DFT results

| Formula | Symmetry | Method | Result |
|---|---|---|---|
| PdSi2 (palladium silicide) | Cmce | r2SCAN | ε_2^inter(0.5 eV) 51; ε_2^inter(0.75 eV) 35; ε_2^inter(1 eV) 24; ε_2^inter(1.25 eV) 20; ε_2^inter(1.5 eV) 18; ε_2^inter(2 eV) 19 |
| intermetallic NiRh2Ir2 | Immm | r2SCAN | per-atom electron population of the occupied Ni(3d) states 8.8; Ni 3d-band center vs. E_F (occupied states) -2.03 eV; per-atom electron population of the occupied Rh(4d) states 8.2; Rh 4d-band center vs. E_F (occupied states) -3.31 eV; per-atom electron population of the occupied Ir(5d) states 7.8; Ir 5d-band center vs. E_F (occupied states) -3.77 eV |
| Ce2PdPtP2 (cerium palladium platinum phosphide) | P-6m2 | r2SCAN | atomic volume 20.4 Å3/atom |
| CuIrTe4 (copper iridium telluride) | C2/m | r2SCAN+rVV10 | bulk modulus B_0 55 GPa |
| CoNi3Ge4 (cobalt nickel germanide) | Pm | r2SCAN | net magnetic moment μ 0.00 μB/atom |
| Ga2Na2Te3S | C2 | r2SCAN+rVV10 | ΔE_f -0.79 eV/atom |
| GdSeS | P2_1/c | r2SCAN | largest sphere-integrated spin magnetic moment 6.98 μ_B; stabilization energy of the best altermagnetic state over the best competing magnetic state -0.5 meV per magnetic atom |
| FeNaP2O7-II | - | r2SCAN+U | density of states effective mass for electrons 35 m0; N_C (300 K) 5.1e+21 cm^-3; energy separation to the next conduction band of the same spin 0.00 eV; m_h* 4.9 m0; valence-band density-of-states effective mass 8.5 m0; effective DOS N_v (T = 300 K) 6.2e+20 cm^-3 |